{"formula": "amorphous InGaZnO4 of low density (5.53 g/cm³)", "case": "Zn atom (neighbours O at 1.93, 1.93, 2.15 and 2.27 Å; H at 1.80 Å; nearest metal Zn at 2.96 Å; 1.8 Å from the defect) at interstitial H (charge 0; as H on metal; nearest metals Zn at 1.8 Å, Zn at 1.8 Å, Zn at 2.5 Å, Zn at 2.6 Å and Ga at 2.8 Å)", "xc": "HSE06 on r²SCAN geometries", "remark": "a learned potential made the glass; the structure isn't a minimum in HSE06; this form is never the stable one in HSE06", "local s spin magnetization inside the PAW sphere [electrons]": -0.004, "p spin population ρp inside the atom's PAW sphere [electrons]": 0.021, "d contribution to the atomic spin moment inside the PAW sphere [electrons]": 0.040}